Computed values

[PET-OMat-S (machine-learned potential)] W3MoSe8 [P63/mmc] (remark: doubtful: it includes the strain energy of another functional's geometry): enthalpy of formation = -0.56 eV/atom